First-principles data

Cd$_6$S$_5$Se [C222]
functional: DFT (PBEsol)
direction-averaged hole mass m$_h$ (harmonic mean): 0.247 mₑ

ordered MgS$_{0.2}$Te$_{0.8}$ [Imm2]
functional: r2SCAN meta-GGA
direction-averaged hole mass m$_h$ (harmonic mean): 0.616 mₑ

Co3CuInSb [P3m1]
functional: DFT (PBEsol)
calculated band gap: 0.00 eV

TiZrS$_2$Se$_2$ [C2/m]
functional: r2SCAN+D3(BJ)
E$_{form}$: -1.54 eV atom⁻¹